According to DFT (PBEsol), zinc-blende SiGe has a mean atomic volume of 21.2 A^3/atom.